- orthorhombic perovskite LaYO3, (001) surface plane, 5.8 Å thin film: hybrid DFT (HSE06) ionization potential (IP) 6.07 eV
- ordered In0.875Al0.125P (Fmm2, orthorhombic): DFT (r2SCAN) cell length a 8.273 Å, cell length b 16.55 Å, lattice parameter c 11.69 Å
- Cs3MnH5 (I4/mcm, tetragonal), Rb(Cs) (8-fold site), substituted fraction x = 1/12: DFT (LDA) (remark: doubtful: it includes the strain energy of another functional's geometry) ΔE_sub 0.15 eV
- MgBeSnPbAs4 (I-4): PET-MAD-S 1.6 (machine-learned potential) polycrystalline shear modulus in the Voigt-Reuss-Hill approximation 28.16 GPa, Hill-averaged Young's modulus 72.13 GPa, C11 77.39 GPa, C12 42.46 GPa, C13 42.68 GPa, C33 83.18 GPa
- Co3Pd3HfGe4 (Pm, monoclinic): HISS average volume per atom 14.0 Å^3/atom
- YBiO4 (C2/c, monoclinic), (010) surface plane, 5.5 Å thin film: hybrid DFT (HSE06) average nearest-neighbour interatomic distance 2.019 Å, film thickness t from the outermost nuclear positions 4.784 Å, shortest interatomic distance 1.981 Å
- W4B3 (C2/m, monoclinic), (010) surface plane, 7.7 Å thin film: DFT (PBEsol) vacuum work function 4.74 eV
- AmO2 (Fm-3m, cubic), N(O), substituted fraction x = 1/16: MS-PBEl (remark: doubtful) DOS near E_F (about ±0.4 eV) 0.818 states/eV per atom, spin polarization P close to the Fermi level 100 %
- MgYAl4 (Immm, orthorhombic): hybrid DFT (HSE06) DOS near E_F (about ±0.2 eV) 0.308 states/eV per atom
- RhSbS3 (P21/m, monoclinic), sheet, 3-layer: r²SCAN+D3(BJ)+SOC EA 4.84 eV
- KMnCl3 (I4/mcm, tetragonal), S(Cl) (2-fold site), substituted fraction x = 1/24: DFT (r2SCAN) net spin magnetisation per cell 1 μ_B, maximum local spin moment 4.502 μ_B
- Mg2C3 (C2/m), Ca substituting for Mg, 1 in 24: DFT (LDA) calculated largest E_g near the Fermi energy 1.436 eV, calculated HOMO-LUMO energy gap ΔE_HL 1.436 eV
- V3W3Mo2 (Immm): PET-OMat-S (machine-learned potential) polycrystalline shear modulus in the Voigt-Reuss-Hill approximation 79.34 GPa, Hill-averaged Young's modulus 214.6 GPa, Poisson's ratio from the Hill-averaged bulk and shear moduli 0.353, longitudinal wave velocity of the polycrystalline aggregate 5.293 km/s, polycrystalline shear wave velocity 2.526 km/s, Debye temperature Θ_D from the average sound velocity 343.2 K
- Al2S3 (I41md, tetragonal), Al(S)[0] (2-fold site), 40-site supercell: DFT (r2SCAN) net spin magnetisation per cell 1 μ_B, maximum local spin moment 0.283 μ_B
- ScAl2P3 (P-6m2, hexagonal), Al(Sc)[0], 24-site supercell: DFT (r2SCAN) DOS near E_F (about ±0.4 eV) 0.190 states/eV per atom
- Zr2MoAu (P4/mmm, tetragonal): DFT (r2SCAN) enthalpy of formation -0.37 eV/atom
- HfNbCSn (P-3m1, trigonal), (11-20) surface plane, 8.2 Å thin film: DFT (r2SCAN) specific surface energy 2.11 J/m2
- MgY3O (R-3m, rhombohedral), Ca(Mg), substituted fraction x = 1/7: hybrid DFT (HSE06) ΔE_sub 1.99 eV
- MgIrRhAl (F-43m, cubic), V(Mg)[0], 32-site supercell: mBEEF DOS near E_F (about ±0.4 eV) 0.396 states/eV per atom
- BaLaGeSn (Amm2, orthorhombic): SevenNet-0 (machine-learned potential) (remark: doubtful: it relaxed to a cell whose proportions differ from the given one's by over 8%) average volume per atom 33.9 Å^3/atom
- ordered In0.6Al0.4Sb (R3m, rhombohedral), (11-20) surface plane, 6.8 Å thin film: DFT (r2SCAN) EA 4.53 eV
- NaRhS2 (P-3m1, trigonal): DFT (PBEsol) C13 41.43 GPa, C33 96.56 GPa, C44 28.19 GPa, Poisson's ratio from the Hill-averaged bulk and shear moduli 0.283, longitudinal wave velocity of the polycrystalline aggregate 5.232 km/s, polycrystalline shear wave velocity 2.876 km/s
- CaLa2SnN (P2/m, monoclinic), C(N), substituted fraction x = 1/6: DFT (PBEsol) ΔE_sub 2.87 eV
- BaAuIn3 (I4mm, tetragonal), (100) surface plane, 7.1 Å thin film: DFT (r2SCAN) vacuum work function 3.59 eV
- CrPt6Au (P4/mmm, tetragonal): r²SCAN+rVV10 DOS near E_F (about ±0.4 eV) 1.033 states/eV per atom, spin polarization P close to the Fermi level 26.57 %, maximum local spin moment 2.886 μ_B
- RbLiH2Br2Cl2 (C2, monoclinic): DFT (PBEsol) average nearest-neighbor distance for chlorine atoms 1.472 Å, average nearest-neighbor distance for bromine atoms 1.828 Å
- Ba2MgTeO6 (Fm-3m, cubic), vanadium substituting for Te, substituted fraction x = 1/4: r²SCAN+D3(BJ)-ATM net spin magnetisation per cell 1 μ_B, maximum local spin moment 0.137 μ_B
- Heusler HfPd2Sn (Fm-3m, cubic): hybrid DFT (HSE06) calculated energy gap 0.00 eV
- Mg2TiIr5B2 (P4/mbm, tetragonal), Pt(Ir) (4-fold site), substituted fraction x = 1/20: DFT (PBEsol) DOS near E_F (about ±0.4 eV) 0.218 states/eV per atom
- CoPt2Ni (Pmm2, orthorhombic), Pt(Ni)[0], 32-site supercell: DFT (r2SCAN) average outward breathing displacement of the defect's nearest neighbours 0.039 Å, displacement d_max of the most displaced host atom 0.115 Å
- ScPd14Au (P4/mmm, tetragonal), V(Pd)[0] (site 3 of 5), 32-site supercell: DFT (r2SCAN) average outward breathing displacement of the defect's nearest neighbours -0.039 Å, displacement d_max of the most displaced host atom 0.047 Å
- ZrSnO4 (I-4m2, tetragonal): rigid-ion Morse (force field) (remark: doubtful: it relaxed to a cell whose proportions differ from the given one's by over 8%) average volume per atom 13.8 Å^3/atom